First-principles data

LDA predicts that Pca2₁ Hf0.5Zr0.5O2 with 3.12% Al on cation sites and 1.56% H on anion sites (stress-free, one quasi-random Zr16Hf15AlO63H cell) (remark: not checked against measurements) has a bulk modulus K (VRH) of 225 GPa and a shear modulus (Voigt–Reuss–Hill average) of 112 GPa.
PBEsol gives Pca2₁ ZrO2 with 6.25% Al on cation sites and 3.12% H on anion sites (stress-free, one quasi-random Zr30Al2O62H2 cell) (remark: not checked against measurements) a bulk modulus K (VRH) of 195 GPa and a shear modulus (Voigt–Reuss–Hill average) of 94 GPa.
r2SCAN+rVV10 gives the P21/c monoclinic phase of Hf0.25Zr0.75O2 with La dopants at 6.25% of cation sites and charge-neutralizing O vacancies at 1.56% of sites (stress-free, one quasi-random Zr23Hf7La2O63 cell) (remark: not checked against measurements) a bulk modulus K (VRH) of 155 GPa and a shear modulus (Voigt–Reuss–Hill average) of 89 GPa.
LDA gives polar orthorhombic (Pca21) HfO2 with Ca on 6.25% of the cation sites and Nb on 12.5% of the cation sites (stress-free, one quasi-random Hf26Nb4Ca2O64 cell) (remark: not checked against measurements) a bulk modulus K (VRH) of 226 GPa and a shear modulus (Voigt–Reuss–Hill average) of 109 GPa.
LDA gives polar orthorhombic (Pca21) ZrO2 with Sc on 12.5% of the cation sites and W on 6.25% of the cation sites (stress-free, one quasi-random Zr26Sc4W2O64 cell) (remark: not checked against measurements) a bulk modulus K (VRH) of 205 GPa and a shear modulus (Voigt–Reuss–Hill average) of 104 GPa.
r2SCAN+rVV10 predicts that Pca2₁ HfO2 with 6.25% La on cation sites and 3.12% H on anion sites (stress-free, one quasi-random Hf30La2O62H2 cell) (remark: not checked against measurements) has a bulk modulus K (VRH) of 212 GPa and a shear modulus (Voigt–Reuss–Hill average) of 111 GPa.
LDA gives layer-doped Pca21 HfO2 (La cation fraction 12.5%, adjacent cation planes parallel to the ab plane filled in succession, charge compensated by vacancies on 3.12% of the O sublattice) (stress-free, Hf28La4O62 cell) (remark: not checked against measurements; the polar phase is strongly distorted) a bulk modulus K (VRH) of 220 GPa and a shear modulus (Voigt–Reuss–Hill average) of 92 GPa.
LDA gives the polar Pca2₁ phase of Hf0.25Zr0.75O2 with 6.25 cat.% Si (stress-free, one quasi-random Zr23Hf7Si2O64 cell) (remark: not checked against measurements; a more distorted form of the stress-free polar phase is lower; uncertain, as one strain is very soft) a bulk modulus K (VRH) of 209 GPa and a shear modulus (Voigt–Reuss–Hill average) of 89 GPa.
r2SCAN+rVV10 predicts that tetragonal (P42/nmc) HfO2 co-doped with 3.12 at.% La and 3.12 at.% P (cation basis) (stress-free, one quasi-random Hf30LaPO64 cell) (remark: not checked against measurements; the tetragonal cell is distorted, and is tetragonal only on average) has a bulk modulus K (VRH) of 186 GPa and a shear modulus (Voigt–Reuss–Hill average) of 47 GPa.
HSE06 predicts that polar orthorhombic (Pca21) Hf0.75Zr0.25O2 with Y on 12.5% of the cation sites and compensating vacancies on 3.12% of the O sites (stress-free, one quasi-random Hf21Zr7Y4O62 cell) (remark: not checked against measurements) has a bulk modulus K (VRH) of 203 GPa and a shear modulus (Voigt–Reuss–Hill average) of 92 GPa.
LDA predicts that polar orthorhombic (Pca21) ZrO2 with Ho on 6.25% of the cation sites and compensating vacancies on 1.56% of the O sites (stress-free, one quasi-random Zr30Ho2O63 cell) (remark: not checked against measurements) has a bulk modulus K (VRH) of 220 GPa and a shear modulus (Voigt–Reuss–Hill average) of 100 GPa.
PBEsol gives polar orthorhombic (Pca21) Hf0.5Zr0.5O2 with Zn on 3.12% of the cation sites and W on 3.12% of the cation sites (stress-free, one quasi-random Hf15Zr15ZnWO64 cell) (remark: not checked against measurements) a bulk modulus K (VRH) of 201 GPa and a shear modulus (Voigt–Reuss–Hill average) of 101 GPa.